Simulation summary

bare beta-Ga2O3(010), reaction Ga* + CH3SH(g) → Ga(SCH3)* + H* (on O) at a top Ga atom (originally bonded to 3 O), A = 1.37 nm² per surface cell by rev-vdW-DF2//r²SCAN+rVV10 (remark: not checked against measurements; the surface is metastable, as it has a lower form) => energy of reaction for ligand uptake -3.01 eV
an isolated pair of neutral Fe and Cd atoms, lowest electronic state found, head-on collision, by centre-of-mass energy by scalar-relativistic PBE0 (remark: not checked against measurements) => distance of closest approach r0 at E = 1000 eV 0.608 angstrom, distance of closest approach r0 at E = 3000 eV 0.433 angstrom
layered hexagonal (held flat) AlN with La on 8.33% of the cation sites, stress-free, one quasi-random Al44La4N48 cell by r²SCAN+rVV10 (remark: not checked against measurements) => lattice parameter a 3.366 angstrom, c-axis lattice parameter 4.331 angstrom
α-Al2O3 (R-3c, no. 167), Mg(Al)–V(O) pair, charge 0, spin 1/2, about C1 symmetry, nucleus: Al with 5 O at 1.84 to 1.96 Å, with the most spin by DD-PBE0 on HSE06 geometries (remark: the isotropic part lacks core polarization) => isotropic ²⁷Al HFCC 195 MHz, ²⁷Al anisotropic hyperfine constant b (A∥ = a + 2b) 16.3 MHz
amorphous In-Ga-Zn oxide (In:Ga:Zn = 3:1:2), O atom (bonded to 1 In, 1 Ga and 1 Zn; 3.96 Å from the defect) at interstitial H (charge +1; as a hydroxyl; nearest metals Ga at 2.7 Å, In at 2.8 Å, In at 2.8 Å, In at 2.8 Å and Zn at 2.9 Å) by r2SCAN (remark: such values missed their lab check; a learned potential made the glass; includes a lasting rearrangement of the glass) => ¹⁷O C_Q 2.57 MHz, EFG asymmetry parameter η 0.59
amorphous InGaZnO4 (cooled at 270 K/ps), O atom (bonded to 2 In and 1 Ga; 3.01 Å from the defect) at an O vacancy holding two H (charge 0; as two H on metals; the missing O was bonded to 2 In, 1 Ga and 1 Zn; nearest metals Ga at 1.8 Å, In at 2.2 Å, In at 2.3 Å, Zn at 2.3 Å and In at 3.6 Å) by HSE06 on r²SCAN geometries (remark: such values missed their lab check; a learned potential made the glass) => ¹⁷O C_Q 5.03 MHz
aqueous silicon–silicon bond oxidation in the Si(SiH3)(OH)2–SiH3 cluster model of Si with peracetic acid as the oxidizer, 3 extra explicit H2O, [etchant] = 1 M, multistep oxidation, not the lowest path found by LC-ωPBE-D3(BJ)/SMD//B3LYP-D4 (remark: this method missed its lab check; rough, as a constrained structure stands in for a saddle) => free energy of activation ΔG_act (25 °C, max. rise from reactants or any prior minimum) 95.6 kJ/mol
Pd_4 cluster on the clean GaN(10-10) surface, lowest-energy isomer identified, without surface reaction by r²SCAN+rVV10 (remark: this method missed its lab check) => energy gain per atom on clustering of isolated adatoms (positive if clustering is favourable) 0.43 eV, detachment energy of one atom to an isolated adatom 0.70 eV, energy released per atom on forming the adsorbed cluster from free gas-phase atoms (positive if exothermic) 3.38 eV, splitting energy into 2-atom + 2-atom adsorbed clusters 0.97 eV
nitrogen dangling bond (two silicon neighbors) with added hydrogen close to the interface between Si4O5N2 and (001) silicon, 3.7 Å into the a-Si4O5N2 from interface 2 by HSE06 (remark: one site in one model; a lower structure may be missing; not checked against measurements) => passivation reaction energy referenced to molecular H2 (EF at Si mid-gap, negative = exothermic) -2.28 eV
the aqueous conversion of [Hf(SO4)(H2O)7]²⁺ (square antiprismatic, singlet, ligand bound by 1 sulfuryl O) to [Hf(SO4)(H2O)6]²⁺ (dodecahedral, singlet, ligand bound by 2 sulfuryl O), balanced by liquid water; ligand, in any protonation state: sulfate by PBE0-D3(BJ)/SMD//B3LYP-D4 with no outer waters (remark: not checked against measurements) => standard-state Gibbs free energy change (25 °C) -11.0 kJ/mol
thermal ALD growth of Mo on the Mo(321) surface by alternating (C5H5)2MoH2 and H2 pulses, doses: 10 Pa for 2 s then 100 Pa for 10 s, with 5 s purges by a mean-field microkinetic model on optB88-vdW//rev-vdW-DF2 (worse than guessing on published processes) (remark: this model missed its lab check; every site acts as a step edge in the model; the precursor already loosens a ligand as it lands; the model has no sink for the precursor's carbon, so any that stays limits growth; saturation is unsure, as dense layers rebuild the surface; no growth of Mo, with solid C favoured; that may be false, as this functional puts deposition too far uphill) => net areal density of Mo atoms added per cycle at 200 °C 0.00 atoms/nm², net areal density of Mo atoms added per cycle at 300 °C 0.00 atoms/nm², net areal density of Mo atoms added per cycle at 400 °C 0.027 atoms/nm²
4H-SiC (P63mc), interstitial Au, net spin 0 μB at charge +1 and 1 μB at charge 0, in a metastable form at charge +1 by HISS (remark: one charge is never the lowest (negative U); this method missed its lab check) => donor level (+1/0) above Ev 2.32 eV, donor ionization energy (+1/0) 1.36 eV
superlattice of alternating (001) layers of rock-salt MgO and CaO, 2 and 2 cation planes in turn, stress-free, space group P4/nmm, pseudocubic axes a ≤ b, single domain at 0 K and fixed strain by PBEsol (remark: not checked against measurements; r2SCAN+rVV10 misses the rise in permittivity seen in real (Be,Mg)O films) => relative permittivity perpendicular to the layers, evaluated between ±1 MV/cm 11.6, dielectric polarisation induced along the layer normal by a 1 MV cm⁻¹ field 0.94 μC/cm2, volumetric energy density on charging to 1 MV cm⁻¹ perpendicular to the layer planes 0.47 J/cm³
YAgSb2 (P4/nmm), r2SCAN structure by r²SCAN + SOC + Boltzmann transport with a constant mean free path (remark: not checked against measurements) => transverse orbital magnetoresistance ratio averaged over three axes for field times mean free path of 100 T nm 3.8 %, transverse orbital magnetoresistance ratio averaged over three axes for field times mean free path of 1000 T nm 93 %, longitudinal orbital magnetoresistance Δρ/ρ at Bℓ = 100 T nm, averaged over three axes 2.5 %, longitudinal orbital magnetoresistance Δρ/ρ at Bℓ = 1000 T nm, averaged over three axes 33 %
CuNb4Si (P4/mcc, no. 124), r2SCAN-optimized geometry by HSE06 => ballistic conductance per unit area across the (001) plane 0.662 ×10¹⁵ S/m², ballistic conductance per unit area across the (100) plane 0.409 ×10¹⁵ S/m², ballistic conductance per unit area across the (110) plane 0.423 ×10¹⁵ S/m², ballistic conductance per unit area across the (101) plane 0.614 ×10¹⁵ S/m², ballistic conductance per unit area across the (111) plane 0.584 ×10¹⁵ S/m²
dissociation of gaseous TeO2(OH) into TeO2 and OH by B2GP-PLYP-D3(BJ)//ωB97X-D3(BJ) (remark: not checked against measurements) => BDE at 0 K 1.28 eV
monoclinic ZrO2 (P21/c, no. 14), C(i) center, charge +1, spin 1/2, about C1 symmetry, nucleus: Zr with 7 O at 2.04 to 2.26 Å, 3.02 Å from the atom with the most spin by HSE06 (remark: this charge is never the stable one; the isotropic part lacks core polarization) => ⁹¹Zr anisotropic hyperfine coupling constant b (A∥ = a + 2b) -2.50 MHz
the aqueous cleavage of the Si-Ge bond of SiH(SiH3)2-GeH3 (a cluster model of SiGe) by water, 3 further explicit waters, in pure water, direct path with no adduct by PBE0-D3(BJ)/SMD//B3LYP-D4 (remark: this method missed its lab check; ωB97M-V's barriers for Ge and SiGe are far above those from measured etch rates) => free energy of activation ΔG_act (25 °C, max. rise from reactants or any prior minimum) 134.3 kJ/mol, log10 of the per-bond transition state theory rate in s⁻¹ at 25 °C in pure H2O -10.7
the gas-phase reaction GaMe2(NiPr2) → GaMe2 + NiPr2 by CCSD(T)//PBE0-D3(BJ) (remark: not checked against measurements) => bond dissociation enthalpy at 298 K 339.6 kJ/mol
boron-doped wurtzite GaN (8.33% of cation sites), (0001) film, -3% biaxial strain, one Ga44B4N48 SQS, single-domain by LDA (remark: not checked against measurements) => elastic stiffness coefficient c11 (Voigt notation) 445 GPa, elastic stiffness coefficient c12 (Voigt notation) 192 GPa, elastic stiffness coefficient c13 (Voigt notation) 120 GPa, elastic stiffness coefficient c33 (Voigt notation) 487 GPa, elastic stiffness coefficient c44 (Voigt notation) 98 GPa
the reaction Ta(NH2)Cl4* → TaCl4* + NH2* on N-terminated ε-TaN(10-11) by r²SCAN+rVV10//rev-vdW-DF2 (remark: this method puts whole depositions too far uphill; a bond is so stretched that an adsorbate may be little more than its pieces) => energy change of the surface reaction, each species adsorbed on its own -1.11 eV
OH-terminated α-quartz SiO2(0001) (geminal silanols, 9.7 OH/nm²), etch step (*O)SiF3 + MeOH(g) → *OH + SiF3(OCH3)(g) (MeOH breaking the last Si-O back bond; once the site has reacted with 1 HF), 1.44 nm² slab model by r²SCAN+rVV10 (remark: charges from the smooth valence density) => Bader effective charge of the reacting Si atom at the reaction's saddle point 3.29 e, Bader effective charge of the reacting H atom at the reaction's saddle point 0.65 e
N_O in amorphous Ga-Zn oxide (Ga:Zn = 5:1), O site originally coordinated by two Ga at 1.80 and 1.83 Å and one Zn at 2.03 Å by HSE06 (relaxed in HSE06) (remark: a learned potential made the glass; not checked against measurements, and a related check on crystals missed; one site in one model) => donor ionization energy (+1/0) 1.41 eV, acceptor level (0/-1) below Ec 1.54 eV, transition level (+1/-1) above Ev 2.05 eV, donor level (+1/0) above Ev 2.11 eV, acceptor ionization energy (0/-1) 1.99 eV
gas-phase dissociation GaMe(NMe2)2 → GaMe(NMe2) + NMe2 by PBE0-D3(BJ)//ωB97X-D3(BJ) (remark: not checked against measurements) => BDE at 0 K 3.04 eV
amorphous In-Ga-Zn oxide (In:Ga:Zn = 10:1:1), O atom (bonded to 4 In; 3.86 Å from the defect) at an O vacancy holding one H (charge +1; as H on metal; the missing O was bonded to 3 In and 1 Zn; nearest metals In at 2.1 Å, In at 2.2 Å, Zn at 2.4 Å, In at 2.8 Å and In at 3.4 Å) by LAK on r²SCAN geometries (remark: such values missed their lab check; a learned potential made the glass) => ¹⁷O C_Q 1.61 MHz
TaC (Fm-3m), N trapped at a vacancy of C by r2SCAN (remark: not checked against measurements) => log₁₀ cv for 50% N trapping at 100 °C (cv in vacancies per host atom) -71.1, log₁₀ cv for 50% N trapping at 400 °C (cv in vacancies per host atom) -39.4, log₁₀ cv for 50% N trapping at 800 °C (cv in vacancies per host atom) -24.7
Cl at the asymmetric 35.4° grain boundary (1 -4 1)/(-11 -4 5) (Σ27) in L12 Al3Sc, most stable arrangement found, 1.88 solute atoms per nm² by PBEsol + Landauer transport (remark: the same calculation in r2SCAN missed its lab check on pure metals' clean boundaries; the solute changed the boundary's structure; a lower structure may exist) => segregation-induced change in GB specific resistance 0.27 fΩ m², specific resistance 2.02 fΩ m², mean electron reflectivity seen from the (1 -4 1) grain 54.1 %, mean electron reflectivity seen from the (-11 -4 5) grain 53.1 %, Landauer conductance per unit area 0.2660 ×10¹⁵ S/m²
parallel H-MoTe2 bilayer switching from AbA BcB to AbA CaC stacking by interlayer sliding, anion sites in capitals, lowest plane first, at a biaxial strain of -2% by optB86b-vdW (remark: not checked against measurements) => unit-cell parameter frozen at the single-layer value for the imposed strain 3.448 angstrom, change in the vacuum-to-vacuum electric potential difference, top minus bottom 90.7 mV, reversible 2D polarisation P⊥ (half the absolute change in perpendicular dipole moment per unit area) 0.402 pC/m, 2D stiffness coefficient C11 of a single layer 104.8 N/m, 2D stiffness coefficient C12 of a single layer 21.7 N/m
subsurface H migration toward the (10-10) surface of Ru, θ_H = 1.4 atoms/nm², lowest minimum 2.15–4.3 Å deep → lowest subsurface minimum ≤ 2.15 Å deep, tunneling excluded by r²SCAN+rVV10 + harmonic transition-state theory on rescaled rev-vdW-DF2 geometries and vibrations => rate constant at 200 °C expressed as log₁₀(k/s⁻¹) 4.4, rate constant at 300 °C expressed as log₁₀(k/s⁻¹) 5.9, rate constant at 400 °C expressed as log₁₀(k/s⁻¹) 7.0
polar orthorhombic (Pca21) Hf0.5Zr0.5O2, (111) film at 0% biaxial strain, one quasi-random Hf16Zr16O64 cell, uniform polarization reversal through the tetragonal structure by r2SCAN (remark: not checked against measurements) => energy barrier to polarisation reversal, ΔEb 61.4 meV per formula unit, half of the polarisation reversal 2P_s along the c-axis 52.0 μC/cm2
dissociation C2H3N3 ⇌ C2H2N3⁻ + H⁺ in water, ligand, in any protonation state: 1,2,3-triazole by ωB97M-V/SMD//B3LYP-D4 with 12 explicit outer waters plus a DLPNO-CCSD(T) correction found without them (remark: the method's mean absolute error on like measurements is 1.0 log units) => ionisation constant pKa at 25 °C 8.6
polar orthorhombic (Pca21) ZrO2 with uncompensated vacancies on 4.69% of the O sites, stress-free, Zr32O61 cell, single domain, axis 1 the long one and 3 along the polarization as counted from fluorite by PBEsol (remark: not checked against measurements) => elastic stiffness coefficient c11 (Voigt notation) 355 GPa, elastic stiffness coefficient c22 (Voigt notation) 347 GPa, elastic stiffness coefficient c33 (Voigt notation) 302 GPa, elastic stiffness coefficient c23 (Voigt notation) 112 GPa, elastic stiffness coefficient c13 (Voigt notation) 109 GPa, elastic stiffness coefficient c12 (Voigt notation) 148 GPa